First-principles data

carbon substituted on an Si site at the coincidence interface of tetragonal MoSi2(110) with O-terminated low (α) quartz SiO2(0001), substituting for Si 1.6 Å from the interface plane, one solute atom per 1.59 nm², matched at 9:7 surface cells, rotated by 19°, SiO2 strained by 4.4% and 4%
functional: r2SCAN
remark: not checked against measurements; an idealized interface, with no sites tried inside the SiO2; the partner has distorted; the solute relaxes over 1 Å off that site
segregation energy from a substitutional site in bulk MoSi2 (negative if bound): -1.21 eV

Cu substituting for Si at the coincidence interface of tetragonal MoSi2(110) with Ti(0001), substituting on the most open Si site, one solute atom per 0.71 nm², matched at 4:9 surface cells, rotated by 0.1°, Ti strained by 2.8% and 2.5%
functional: r2SCAN
remark: not checked against measurements; an idealized interface, with no sites tried inside the Ti; a lower structure may exist; a lower, rearranged form isn't counted
segregation energy from a substitutional site in bulk MoSi2 (negative if bound): 0.39 eV

Mn substituting for Mo at the coincidence interface of tetragonal MoSi2(110) with N-terminated TiN(111), substituting on the most compressed Mo site, one solute atom per 0.71 nm², matched at 4:9 surface cells, rotated by 0.1°, TiN strained by 0.9% and 0.6%
functional: r2SCAN
remark: not checked against measurements; an idealized interface, with no sites tried inside the TiN
segregation energy from a substitutional site in bulk MoSi2 (negative if bound): -1.27 eV

substitutional Si on a Mo site at the tetragonal MoSi2(110)/β-Si3N4(0001) coincidence interface, substituting for Mo 2.3 Å from the interface plane, one antisite atom per 0.53 nm², matched at 3:1 surface cells, rotated by 29.9°, Si3N4 strained by 3.1% and 2.8%
functional: r2SCAN
remark: not checked against measurements; an idealized interface, with no sites tried inside the Si3N4; the two sides sheared, so it depends on the coverage; the antisite atom relaxes over 1 Å off that site
segregation energy from a substitutional site in bulk MoSi2 (negative if bound): -2.43 eV

Sb substituting for Si at the coincidence interface of tetragonal MoSi2(110) with bcc Ta(110), substituting on the most open Si site, one solute atom per 1.06 nm², matched at 3:7 surface cells, rotated by 24.7°, Ta strained by 1.4% and -3.1%
functional: r2SCAN
remark: not checked against measurements; an idealized interface, with no sites tried inside the Ta
segregation energy from a substitutional site in bulk MoSi2 (negative if bound): -0.41 eV

Co on the Mo site at the (114)[1-10] symmetric tilt grain boundary in C11b MoSi2, substituting for Mo 0.5 Å from the boundary plane, one solute atom per 0.81 nm²
functional: r2SCAN
remark: not checked against measurements
segregation energy from a substitutional site in bulk MoSi2 (negative if bound): -0.75 eV

Co substituted for Mo at the coincidence interface of tetragonal MoSi2(110) and the Si-terminated 3C-SiC(111) surface, one solute atom per 0.71 nm², matched at 4:9 surface cells, rotated by 0.1°, SiC strained by -2% and -2.3%
functional: PBEsol
remark: not checked against measurements; an idealized interface, with no sites tried inside the SiC
segregation energy from a substitutional site in bulk MoSi2 (negative if bound) (most stable site): -2.04 eV

tetragonal MoSi2(110)/graphene-bilayer coincidence interface with S replacing Si, one solute atom per 0.71 nm², matched at 4:13 surface cells, rotated by 13.9°, graphene strained by 2.1% and 1.8%
functional: r²SCAN+rVV10
remark: not checked against measurements; an idealized interface, with no sites tried inside the graphene; the solute relaxes over 1 Å off that site
segregation energy from a substitutional site in bulk MoSi2 (negative if bound) (most stable site): -1.87 eV

B substituting for Si at the coincidence interface of tetragonal MoSi2(110) with N-terminated WC-type TaN(0001), one solute atom per 0.71 nm², matched at 4:9 surface cells, rotated by 0.1°, TaN strained by 2.8% and 2.5%
functional: r2SCAN
remark: not checked against measurements; an idealized interface, with no sites tried inside the TaN
segregation energy from a substitutional site in bulk MoSi2 (negative if bound) (most stable site): -1.04 eV